Compound  Symmetry  Theory  Density of states within about 0.2 eV of the Fermi energy [states/eV per atom]  ⟨v_F⟩ [10⁵ m/s]
tetragonal Ag1 Al1 Ti2  #123  PBEsol  1.114  2.722